Computed values

Calculations on ordered CuIn0.5Al0.5O2 (C2/m) with DFT-PBE (remark: doubtful) yield a harmonic mean of the directional hole effective masses of 2.985 mₑ.
Calculations on B3Pb3Sc (R3m) (lattice fixed to that of ScGa3B3) with DFT (LDA) yield a calculated bandgap of 0.0 eV.
Calculations on hexagonal lanthanum chloride ((0001) in-plane biaxial strain of -2.4%) with DFT-PBEsol yield an εzz (z normal to the (0001) plane) of 2.088 %.
With DFT (LDA), we obtain for Al2Br3Cs2F3 (R3m) a heat of formation of -2.3 eV atom⁻¹.
Calculations on AuCuPd (P2/m) with DFT-PBEsol yield a smallest first-neighbour distance of gold of 2.678 Å and a longest center-to-vertex distance in the Au coordination polyhedron of 2.899 Å.
With DFT-PBE, we obtain for Ca2FeSi3 (P6/mmm) an atomic volume of 26 Å³/atom.
With DFT (LDA), we obtain for ZnSnO2 (P4/nmm) a harmonic mean of the directional hole effective masses of 0.638 mₑ.
With DFT-r2SCAN, we obtain for ordered Hf0.25Ti0.75Si (Pmc21) an atomic volume of 15 Å³/atom.
Calculations on CoSbS (cobalt antimony sulfide) (P213) (-1.5% [001] uniaxial strain) with DFT-PBE yield a CBM effective mass of 3.26 mₑ.
Calculations on O6TeW (P4/mbm) with DFT-r2SCAN yield a calculated bandgap of 1.1 eV.
With DFT-PBE, we obtain for K5NaSe3 (P-62m) a length of lattice vector a of 9.012 Å, a c-axis length of 4.822 Å, a crystallographic density Dx of 2.229 g/cm^3 and a mean nearest-neighbour distance of 3.101 Å.
With PET-OMat-S (machine-learned potential), we obtain for zinc-blende InP (F-43m) (-0.75% uniaxial strain along [110]) an elastic strain energy of 0.392 meV per atom and a σ (uniaxial, tension positive) of -0.628 GPa.
With DFT-PBEsol, we obtain for TlGaAlP3 (Imm2) (on the lattice of InGaAlP3) a CBM effective mass of 0.09 mₑ.
With DFT-PBE, we obtain for ordered Sn0.5Si0.5O2 (C2) a CBM effective mass of 0.66 mₑ.
Calculations on Pb2TiRuO6 (I4/m) with DFT-PBE yield an atomic volume of 13 Å³/atom.
Calculations on CdPSbSn (R3m) with PBE+D3(BJ) yield an atomic volume of 30 Å³/atom.